DFT results

formula  space group  system  expt.  method  remark  E_surf [J m-2]
FeSb₂(001) surface  Pnnm, orthorhombic  7.8-Å-thick slab  -  PET-OMat-S (machine-learned potential)  -  0.93
Cs2SnI6  Fm-3m  (111) surface, 20.0 Å film  -  PBE+D3(BJ)  doubtful: it includes the strain energy of another functional's geometry  0.15
6R-CaGe2  R-3m  (11-20) surface, 6.0 Å film  -  SevenNet-0 (machine-learned potential)  -  0.51
WC-type CV(112̄0) surface  -  7.0-Å-thick slab  CV (Fm-3m): mean surface energy 1.35 J/m²  r²SCAN  doubtful: it includes the strain energy of another functional's geometry  2.81
FeB-type YNi  Pnma  (010) surface, 8.1 Å film  -  GGA-PBE  doubtful: it includes the strain energy of another functional's geometry  1.29
INi₂P(010) surface  Cm, monoclinic  7.4-Å-thick slab  -  SevenNet-0 (machine-learned potential)  -  0.41
LiFeAs  P4/nmm  (100) surface, 7.5 Å film  -  r2SCAN+rVV10  doubtful: it includes the strain energy of another functional's geometry  1.69
Sn2CGe  Pmn21  (100) surface, 3.9 Å film  -  CHGNet 0.3.0 (machine-learned potential)  -  0.58
Cd₄HgSSe₄(112̄0) surface  R3m, rhombohedral  4.3-Å-thick slab  -  GGA-PBE  doubtful: it includes the strain energy of another functional's geometry  0.19
ordered AlP₀.₇₅As₀.₂₅(112̄0) surface  R3m, rhombohedral  9.8-Å-thick slab  -  GGA-PBEsol  -  0.93
ordered Ga₀.₈Al₀.₂P(100) surface  Imm2, orthorhombic  7.8-Å-thick slab  -  GGA-PBE  -  0.77
CGe₆Si(112̄0) surface  P3m1, trigonal  3.9-Å-thick slab  -  GGA-PBE  -  0.52
FeRuScTa(110) surface  P4mm, tetragonal  8.7-Å-thick slab  -  RPBE  doubtful: it includes the strain energy of another functional's geometry  2.15
beta-N₄Si₃(0001) surface  P6₃/m, hexagonal  7.3-Å-thick slab  N4Si3 (phase not stated): mean surface energy 1.8 J/m² (powder, clean, not oxidised)  r2SCAN+D4  doubtful: it includes the strain energy of another functional's geometry  3.18
InGa4P5  R3m  (11-20) surface, 5.9 Å film  -  GGA-PBEsol  -  0.84
M'-YTaO4  P2/c  (010) surface, 11.1 Å film  -  PET-OMAD-S (machine-learned potential)  -  0.74
Ge₃Pd₂Pt₄(010) surface  Amm2, orthorhombic  5.8-Å-thick slab  -  AM05  doubtful: it includes the strain energy of another functional's geometry  1.68
bcc W(110) surface  -  4.5-Å-thick slab  W (Im-3m): mean surface energy 2.9 J/m² (crystal-vapour)  MEAM (force field)  -  3.34
BiO₂Y₂(100) surface  I4/mmm, tetragonal  9.7-Å-thick slab  -  GGA-PBE  -  0.90
SSe₂Sn₃(101̄0) surface  P3̄m1, trigonal  10.8-Å-thick slab  -  MACE-MPA-0 (machine-learned potential)  -  0.20
B₄Fe(010) surface  Pnnm, orthorhombic  5.3-Å-thick slab  -  DFT-LDA  doubtful  4.30
NaTl  Fd-3m  (001) surface, 7.5 Å film  -  PET-OMat-S (machine-learned potential)  -  0.33
NaTl-type CdLi(111) surface  -  15.3-Å-thick slab  -  BLYP  doubtful: it includes the strain energy of another functional's geometry  0.70
TiTaAl4  Amm2  (010) surface, 5.8 Å film  -  r²SCAN  doubtful: it includes the strain energy of another functional's geometry  1.95